Computed values

monoclinic CdIn2I2Br2 in C2/m
functional: r2SCAN+rVV10
Cd–Br nearest-neighbor distance: 2.79 Å
Cd–I nearest-neighbor distance: 2.99 Å
In–Br nearest-neighbor distance: 3.08 Å

monoclinic NaBi(CO3)2 in C2/c
functional: r2SCAN shifted to the HSE06 gap + SOC
direct optical absorption onset E_onset at 1 μm⁻¹: 4.66 eV
calculated absorption edge offset above Eg: 0.01 eV
direct optical absorption onset E_onset at 10 μm⁻¹: 4.69 eV
α_dir(589 nm): 0.00 per μm
ideal solar cell efficiency η (thickness L = 0.5 μm, direct absorption): 0.0 %

KAl2VO6 in C2/c
functional: HSE06
calculated E_gap: 4.61 eV

MnZn7 in Fm-3m
functional: r²SCAN
ΔHf: -0.04 eV/atom

NiSe2O5 in C2/c
functional: r2SCAN+U+rVV10
distance to the convex hull: 63 meV per atom
density: 4.75 g/cm^3

hexagonal intermetallic LaScAl6 in P-6m2
functional: r²SCAN
interband part of Im ε(ω) at a photon energy of 3 eV: 18
interband part of Im ε(ω) at a photon energy of 5 eV: 9.2

orthorhombic intermetallic SrIrCuAl5 in Imm2
functional: r²SCAN
ΔHf: -0.55 eV/atom

orthorhombic intermetallic Ba3Ni in Cmcm
functional: r2SCAN+rVV10
cell volume per atom: 43.1 Å³ per atom